Calculated properties

- GeS2 (amorphous), reaction S-S + HBr → S-Br + H-S of one molecule with one S-S bond, at one 2.06 Å bond picked as typical, with the attacked S bonded to 2 S, and the leaving S to 1 S and 1 Ge at an angle of 96° to the bond: transition-state theory on r2SCAN+rVV10 (remark: not checked against measurements; a learned potential made the glass; no tunnelling or back reaction) log10 of the prefactor in s⁻¹ (including the zero-point term, 900 °C) 11.9
- Al3O3N (amorphous), reaction Al-N + H2 → Al-H + H-N of one molecule with one Al-N bond, at a 1.89 Å scissile bond chosen as representative, where the attacked aluminum has 1 O and 3 N ligands and the leaving nitrogen binds 4 Al, its other bonds at 82°, 88° and 114° to this one: transition-state theory on r2SCAN+rVV10 (remark: not checked against measurements; a learned potential made the glass; other bonds change too; rough, as the saddle's unstable mode wasn't resolved; the attacked bond doesn't fully break; no tunnelling or back reaction) log10 of the prefactor in s⁻¹ (including the zero-point term, 25 °C) 14.3, log10 of the prefactor in s⁻¹ (including the zero-point term, 400 °C) 13.5, log10 of the prefactor in s⁻¹ (including the zero-point term, 900 °C) 13.2
- Si2N2O (amorphous), reaction Si-N + CH3OH → Si-OCH3 + H-N of one molecule with one Si-N bond, for one 1.72 Å bond between the attacked Si (bound to 1 O, 3 N) and the leaving N (bound to 3 Si, at 87° and 122° to the bond), selected for a low-energy transition state: transition-state theory on r2SCAN+rVV10 (remark: not checked against measurements; a learned potential made the glass; the attacked bond doesn't fully break; no tunnelling or back reaction) log10 of the prefactor in s⁻¹ (including the zero-point term, 900 °C) 13.7
- GeSe2 (amorphous), reaction Ge-Se + HCl → Ge-Cl + H-Se of one molecule with one Ge-Se bond, single reaction site picked for a low TS: breaking bond 2.44 Å, first shell of attacked Ge 2 Se, first shell of leaving Se 2 Ge, angle at leaving atom 94°: transition-state theory on r2SCAN+rVV10 (remark: not checked against measurements; a learned potential made the glass; the attacked bond doesn't fully break; no tunnelling or back reaction) log10 of the prefactor in s⁻¹ (including the zero-point term, 900 °C) 12.9
- As2Se3 (amorphous), reaction As-Se + HF → As-F + H-Se of one molecule with one As-Se bond, site selected as typical, As–Se distance 2.41 Å, first shell of 3 Se for the attacked As and 2 As for the leaving Se, As–Se–As = 94°: transition-state theory on r2SCAN+rVV10 (remark: not checked against measurements; a learned potential made the glass; the highest of 2 saddles; no tunnelling or back reaction) log10 of the prefactor in s⁻¹ (including the zero-point term, 900 °C) 12.5